First-principles data

| Crystal | Space group | System | Theory | Remark | Result |
|---|---|---|---|---|---|
| MgBe2Zn2S5 (11-20) surface | R3m, #160 | thickness t = 3.7 Å | HSE06 | - | VBM depth below vacuum 7.14 eV |
| V2Fe3Si (10-10) surface | P6_3/mmc, #194 | thickness t = 12.0 Å | r2SCAN | doubtful | D(E) averaged from about 0.2 eV below to about 0.2 eV above E_F 0.786 states/eV per atom; spin polarisation near the Fermi level 5.44 %; maximum atom-resolved spin moment 3.131 μ_B |
| Ta3NbMoS10 | R3m | neutral S vacancy (site 6 of 10), 45-atom cell | r2SCAN+D3(BJ) | - | average displacement of first-nearest-neighbor atoms away from the defect site 0.218 angstrom; maximum host-atom displacement Δr_max 0.549 angstrom |
| HfTaSe2Te2 | Cm, #8 | freestanding sheet, 3L | HSE03 | doubtful | work function Φ 4.51 eV |